DFT results

Formula & Space group & System & Functional & Result \\
\hline
Pt$_4$Ag$_3$ & I4/mmm & - & EAM (force field) & softest optical mode frequency at q = 0 (negative if unstable) 33.89 cm⁻¹ \\
LiTlZrF$_6$ & P312 & +3% biaxial strain in (0001), no Poisson relaxation & r²SCAN & softest optical mode frequency at q = 0 (negative if unstable) 42.42 cm⁻¹; direction-averaged optical dielectric constant 2.222; directionally averaged long-wavelength refractive index 1.490; optical birefringence (extraordinary minus ordinary) 0.016 \\
ZnPbP2 & I-42d & - & GGA-PBEsol & softest optical mode frequency at q = 0 (negative if unstable) 58.42 cm⁻¹; mean phonon thermal conductivity κ$_{ph}$ at a temperature of 300 K 17.72 W/m·K; in-plane (⊥ c) lattice thermal conductivity at 300 K 17.97 W/m·K; lattice thermal conductivity κ$_L$ along c at 300 K 17.22 W/m·K; orientation-averaged phonon thermal conductivity at 300 K for isotopically pure material 18.27 W/m·K \\
TaVMoRu & P4mm & (100) plane strained biaxially by +0.5% & GGA-PBEsol & softest optical mode frequency at q = 0 (negative if unstable) 123.5 cm⁻¹ \\
In$_2$ZrF$_6$ & P$\bar{3}$m1 & (0001) plane strained biaxially by -1.2% & rVV10 & softest optical mode frequency at q = 0 (negative if unstable) 34.33 cm⁻¹ \\
LaMo2Si2C & P4/mmm & +0.8% uniaxial strain along [110] & PET-OMAD-S (machine-learned potential) & softest optical mode frequency at q = 0 (negative if unstable) 109.2 cm⁻¹ \\
Ga$_3$N$_2$P & I$\bar{4}$m2 & - & GGA-PBEsol & softest optical mode frequency at q = 0 (negative if unstable) 112.2 cm⁻¹ \\
KTaF$_6$ & Fm$\bar{3}$m & - & HSE & softest optical mode frequency at q = 0 (negative if unstable) 21.32 cm⁻¹ \\